DFT results

[LAK on r2SCAN geometries] low-density a-InGaZnO4 model with ρ = 5.24 g·cm⁻³, Zn atom (bonded to 4 O; to 5 O without the defect; 2.26 Å from the defect) at an O vacancy (charge +2; the missing O was bonded to 2 In and 2 Zn; nearest metals Zn at 2.3 Å, Zn at 3.1 Å, In at 3.1 Å and In at 3.2 Å) (remark: such values missed their lab check; a learned potential made the glass): ⁶⁷Zn quadrupole coupling constant (C_Q) = 29.6 MHz